Calculations on palladium platinum boride (PdPtB) (space group Fdd2, orthorhombic) with HISS (remark: doubtful: it includes the strain energy of another functional's geometry) yield a total energy with respect to the Pmn21-ordered phase of -18.45 meV per atom.
With SCAN+rVV10, we obtain for Li₃TaO₄ (lithium orthotantalate) (space group Pm, monoclinic) (remark: doubtful: the cell isn't fully relaxed) a total energy with respect to the Pmn21-ordered phase of 190.4 meV per atom.